DFT results

Q: What does HSEsol give for the (110) surface of AlAs (aluminum arsenide) (4.1 Å thick film)?
A: The theoretical E_gap is 2.63 eV.
In experiments on bulk AlAs (F-43m), the band gap is 2.15 eV (300 K).

Q: What does r²SCAN give for an Al2Ni(001) slab [Immm] (12.0 Å thick film)?
A: The vacuum work function is 4.15 eV.

Q: What does GGA-PBEsol give for a FeB-type titanium monosilicide(010) slab (7.2 Å thick film) (remark: doubtful: it includes the strain energy of another functional's geometry)?
A: The surface energy is 2.20 J/m2.

Q: What does GGA-PBE give for the (111) surface of L12 Fe3Pd [Pm-3m] (4.3 Å film)?
A: The net magnetization is 2.25 Bohr magnetons per atom.